Simulation summary

Formula; Space group; Functional; Electron density of states mass [m_e]; Effective density of conduction states at 300 K [per cm³]; Distance to the next conduction band of its spin [eV]; Hole mass [m_e]; Hole density of states mass [m_e]; Effective density of valence states at 300 K [per cm³]
cubic Na6TlCl8; #225; r2SCAN+rVV10; 1.2; 3.5e+19; 4.05; 2.8; 3.6; 1.7e+20